Simulation summary

According to r2SCAN-L, Sc4SbTeS2 (P2/m, No. 10) has an energy of formation of -1.56 eV/atom.
At the MACE-MPA-0 (machine-learned potential) level, Fe2CoPt3 (P4/mmm, No. 123) shows an energy of formation of -0.18 eV/atom.